DFT results

Q: What does r²SCAN give for the (221) surface of Be3CrN4 (space group P-43m) (no spin) (remark: may be polar)?
A: The surface energy is 2.35 J/m2.

Task: estimate the r2SCAN+rVV10 result for the (100) surface of Mg2InSbTe2 (space group Pmn21).
Answer: surface energy 0.51 J/m2

Q: What does r²SCAN give for Y3TbO6(111) surface (space group Ia-3)?
A: The surface energy is 1.07 J/m2.

Q: What does r²SCAN give for NaCs2As3O9(21-31) surface (space group R3)?
A: The surface energy is 0.25 J/m2.

Task: estimate the r2SCAN+rVV10 result for ordered CuMg2.5Cd1.5I9(10-11) surface (space group P321).
Answer: surface energy 0.21 J/m2

Q: What does r²SCAN give for ZnMg23Sr6(311) surface (space group Fm-3m)?
A: The surface energy is 0.74 J/m2.

Q: What does r2SCAN+rVV10 give for BeB2CN4(001) surface (space group P1)?
A: The surface energy is 0.21 J/m2.

Task: estimate the r²SCAN result for Mg2SbN(10-11) surface (space group P6_3/mmc).
Answer: surface energy 0.98 J/m2